Compound & Case & Functional & Remark & Ionization energy (IE) from the bulk VBM to the higher of the two faces' vacuum levels [eV] & Depth of the bulk valence band maximum below the lower of the two surface vacuum levels [eV] \\
\hline
vacuum-separated Hf₀.₅Zr₀.₅O₂ (110) slab containing 8 cation layers and constructed from the monoclinic structure (space group P21/c) & 3 HCl adsorbed on each side of the slab per 38 Å² cell, alternating Hf and Zr cation planes & r2SCAN+rVV10 & the same calculation in HSE06 missed its lab check; sensitive to the arrangement of H; the k-mesh can miss a band edge & 8.89 & 8.76 \\